DFT results

Q: What does SevenNet-0 (machine-learned potential) give for monoclinic AgNi2Pt6Fe3 (C2/m, #12) (-1.2% (010) biaxial strain)?
A: The ΔE vs. the undeformed cell is 3.305 meV per atom and the mean in-plane stress σ_∥ (positive = tensile) is -3.067 GPa.

Task: estimate the PBEsol result for InB2AlP4 (Amm2) (+2% uniaxial strain along [001], other dimensions held).
Answer: ΔE vs. the undeformed cell 4.532 meV per atom and uniaxial normal stress (compression negative) 4.306 GPa

Task: estimate the PET-MAD-S 1.6 (machine-learned potential) result for trigonal Sc3YLu2O9 (P3m1, #156) (+3% (0001) biaxial strain).
Answer: ΔE vs. the undeformed cell 19.24 meV per atom and mean in-plane stress σ_∥ (positive = tensile) 8.216 GPa

Task: estimate the GFN1-xTB (tight binding) result for tetragonal Ti2CN (P4/mmm, #123) (+1.6% [100] uniaxial strain, lateral dimensions fixed).
Answer: ΔE vs. the undeformed cell 3.328 meV per atom and uniaxial normal stress (compression negative) 6.432 GPa

Task: estimate the PBEsol result for monoclinic NbTa2N3 (Cm, #8) (+2% (001) biaxial strain).
Answer: ΔE vs. the undeformed cell 18.62 meV per atom and mean in-plane stress σ_∥ (positive = tensile) 13.70 GPa

Q: What does PBE give for Ge3Si3N8 (R-3m) (+1.5% biaxial strain in the (0001) plane, other dimensions held) (remark: doubtful)?
A: The ΔE vs. the undeformed cell is 8.096 meV per atom.

Q: What does SevenNet-0 (machine-learned potential) give for a 2D sheet of WTe2 (ε_biax = +0.75% in plane)?
A: The ΔE vs. the undeformed cell is 1.359 meV per atom and the mean in-plane 2D stress (positive = tensile) is 0.781 N/m.

Q: What does PET-OMat-S (machine-learned potential) give for monoclinic Hg3MgGe2Se8 (C2, #5) ((001) biaxial strain, ε_∥ = +1.6%, ε_⊥ = 0)?
A: The ΔE vs. the undeformed cell is 2.886 meV per atom and the mean in-plane stress σ_∥ (positive = tensile) is 0.978 GPa.

Q: What does r2SCAN give for D019 Al3Y ((0001) biaxial strain, ε_∥ = -3.6%, ε_⊥ = 0) (remark: doubtful)?
A: The ΔE vs. the undeformed cell is 30.52 meV per atom.

Q: What does PET-MAD-S 1.6 (machine-learned potential) give for cubic La2C3 (I-43d, #220) (+1.6% (001) biaxial strain)?
A: The ΔE vs. the undeformed cell is 4.808 meV per atom and the mean in-plane stress σ_∥ (positive = tensile) is 2.774 GPa.

Q: What does PBE give for tetragonal Sn3CdPb2Te6 (P4/mmm, #123) (under uniaxial strain of +0.5% in the [110] direction)?
A: The ΔE vs. the undeformed cell is 0.263 meV per atom and the uniaxial normal stress (compression negative) is 0.499 GPa.

Q: What does r2SCAN give for AuAgHg2 (Pmm2) (-1.5% biaxial strain in the (001) plane) (remark: doubtful: it includes the strain energy of another functional's geometry)?
A: The ΔE vs. the undeformed cell is 5.924 meV per atom.

Q: What does LDA give for trigonal CdGeN2 (P3m1, #156) (+3% (10-10) biaxial strain)?
A: The ΔE vs. the undeformed cell is 18.35 meV per atom and the mean in-plane stress σ_∥ (positive = tensile) is 7.248 GPa.

Task: estimate the MACE-MPA-0 (machine-learned potential) result for monoclinic Fe2BSb (P2_1, #4) ((001) biaxial strain, ε_∥ = +2.25%, ε_⊥ = 0).
Answer: ΔE vs. the undeformed cell 10.68 meV per atom and mean in-plane stress σ_∥ (positive = tensile) 5.233 GPa

Q: What does rigid-ion Morse (force field) give for MgZnO2 (P3m1) (+1.5% uniaxial strain along [0001], other dimensions held)?
A: The ΔE vs. the undeformed cell is 1.259 meV per atom and the uniaxial normal stress (compression negative) is 2.274 GPa.

Task: estimate the PET-MAD-S 1.6 (machine-learned potential) result for orthorhombic Ti3ScC4 (Cmmm, #65) (+3% (010) biaxial strain).
Answer: ΔE vs. the undeformed cell 27.67 meV per atom and mean in-plane stress σ_∥ (positive = tensile) 12.78 GPa